Calculated properties

r2SCAN+SOC run on tetragonal HfLiZnZr (P4mm, tetragonal) finished: N(E) within ~0.2 eV of EF = 0.983 states/eV per atom, average Fermi velocity = 2.348 10⁵ m/s
DFT-PBEsol run on rhombohedral ordered Ge0.375Si0.625 (R3m, rhombohedral) finished: theoretical smallest valence-to-conduction band gap at the same k-point = 0.736 eV